Calculated properties

PET-OMAD-S (machine-learned potential) predicts that tetragonal MgAu2SiSe4 (space group I-42m) has a cell volume per atom of 24 Å3/atom.